Simulation summary

ordered Hf₀.₅Zr₀.₅MoGe in No. 107 / HSE06 / formation energy per atom -0.60 eV atom⁻¹
half-Heusler BiLaPd / PBEsol / mean atomic volume 26.7 Å³ per atom
YNb₂B₆ (yttrium niobium boride) in No. 191 / r2SCAN / density of states N(E) averaged over approximately E_F ± 0.2 eV 0.229 states/eV per atom
Rh-Pd compound Rh₂Pd₃ in No. 139, lattice parameters set to Rh₂Ni₃ values / r2SCAN (remark: without LO-TO splitting) / highest optical phonon frequency at Γ 328 1/cm
Sc₃In₃AlN₇ (scandium indium aluminum nitride) in No. 160 / PBEsol (remark: doubtful) / orientationally averaged electronic relative permittivity ε_r,∞ 9.552 / mean long-wavelength refractive index 3.091
MnNi2CuN in P4/mmm / HSE06 (remark: not the ground state) / magnetic moment per atom 1.02 μ_B/atom
TaTi₂W₃C₃ (tantalum titanium tungsten carbide) in No. 156 / PBEsol / formation energy per atom -0.46 eV atom⁻¹
PbN3Cl in P21/m / PBEsol / static dielectric constant 35.5
CaLuS2 in R-3m / PBEsol (remark: without LO-TO splitting) / highest optical phonon frequency at Γ 300 1/cm
LiHfIrSn in F-43m / LDA / mean atomic volume 16.0 Å³ per atom
PbS₄Si in No. 82 / PBEsol / mean atomic volume 25.5 Å³ per atom
YAgO (yttrium silver oxide) in No. 129 / r2SCAN / mean atomic volume 18.4 Å³ per atom
V-W compound V₂W in No. 139 / r²SCAN+rVV10 / density of states N(E) averaged over approximately E_F ± 0.2 eV 1.129 states/eV per atom / Fermi-surface average of v_F 4.307 10⁵ m/s
Cr-Cu compound CrCu₃ in No. 225 / AM05 (remark: not the ground state) / magnetic moment per atom 0.86 μ_B/atom
BaMnSi (barium manganese silicide) in No. 129 / r²SCAN+D3(BJ)+SOC / magnetic moment per atom 1.22 μ_B/atom
LuNaSSe in No. 166 / PBEsol (remark: without LO-TO splitting) / highest optical phonon frequency at Γ 277 1/cm
Li₂HfI₆ (lithium hafnium iodide) in No. 148 / PBEsol (remark: doubtful: it includes the strain energy of another functional's geometry) / formation energy per atom -1.28 eV atom⁻¹
CaMnO₆Si₂ in No. 148, [112̄0] axis strained by -3%, remaining dimensions unchanged / rigid-ion Morse (force field) / lowest zone-centre optic mode frequency (negative when imaginary) 58.48 1/cm
CN₃RuTi₃ in No. 160 / PBEsol / density of states N(E) averaged over approximately E_F ± 0.2 eV 0.506 states/eV per atom
CHf₂N₃Ta₂ in No. 156 / PBEsol (remark: without LO-TO splitting) / highest optical phonon frequency at Γ 716 1/cm
A15 AuTa₃ in No. 223, -0.5% uniaxial deformation along [001] / LDA / density of states N(E) averaged over approximately E_F ± 0.2 eV 1.426 states/eV per atom
RbFeIrAs₂ (rubidium iron iridium arsenide) in No. 119 / LDA / highest spin magnetic moment among all atomic sites 0.439 Bohr magnetons
ZrMoZn4 in F-43m, +1% biaxial strain in the (111) plane, other dimensions held / HSE06 / lowest zone-centre optic mode frequency (negative when imaginary) 90.04 1/cm
LaRhAs (lanthanum rhodium arsenide) in No. 109, -2.25% biaxial strain in (001), no Poisson relaxation / PBEsol / lowest zone-centre optic mode frequency (negative when imaginary) 72.64 1/cm
NaAlS₂ (sodium aluminum sulfide) in No. 166 / vdW-DF2 (remark: doubtful: the cell is unstable against strain in DFT) / elastic constant C11 85.49 GPa / elastic constant C12 29.91 GPa / elastic constant C13 10.60 GPa / elastic constant C33 159.4 GPa / elastic constant C44 -18.37 GPa
TiPdTe4 in P-3m1, on the lattice of PtPdTe4 / OFR2 / spin polarization near the Fermi level 60.46 % / highest spin magnetic moment among all atomic sites 0.417 Bohr magnetons
CCrFe₂Sn in No. 123 / PET-OMat-S (machine-learned potential) / Hill-averaged shear modulus G_H 88.44 GPa / modulus of elasticity (Hill average) 216.1 GPa / elastic constant C11 258.9 GPa / elastic constant C12 18.06 GPa / elastic constant C13 74.31 GPa / elastic constant C33 343.4 GPa
Ag₂MgSe₄Si in No. 121, [001] axis strained by +3%, remaining dimensions unchanged / PBEsol (remark: without LO-TO splitting) / highest optical phonon frequency at Γ 396 1/cm
GePtSiZr in No. 31 / HSE06 / formation energy per atom -0.72 eV atom⁻¹
Hf3SSe5 in P31m / HSE06+D3 / mean atomic volume 25.1 Å³ per atom
Zr-Ir-In compound ZrIrIn₅ in No. 123 / PET-MAD-S 1.6 (machine-learned potential) / B_0 79 GPa
AsInS₄Zn in No. 74 / PBEsol / static dielectric constant 23.5